First-principles data

* Ga2 Se1 Te1, 2D form, uniaxial strain of +2% parallel to the shortest primitive vector, no Poisson relaxation: PBE (remark: doubtful) electron affinity χ 4.50 eV
* In1 S1 Sb1 Te2, 2D form: PBE (remark: doubtful) electron affinity χ 4.81 eV
* Cd1 Cl4 Mg1, 2D form: r2SCAN electron affinity χ 3.19 eV
* Br4 Cd1 Co1, 2D form, both in-plane lattice constants changed by +1%: PBE electron affinity χ 5.72 eV